crystal & space group & case & theory & remark & electron effective mass [m_0] \\
\hline
BeMg$_{2}$Se$_{2}$Te & #156 & - & HSE06 & - & 0.21 \\
MgCd$_{2}$Zn$_{4}$Te$_{7}$ & #160 & under 1 GPa pressure & PBEsol & - & 0.09 \\
Bi2SiN2O2 & P-3m1 & - & mTASK & doubtful & 0.99 \\
CdHg$_{3}$Mg$_{4}$S$_{2}$Se$_{6}$ & #8 & +2% [010] uniaxial strain, lateral dimensions fixed & r²SCAN & - & 0.10 \\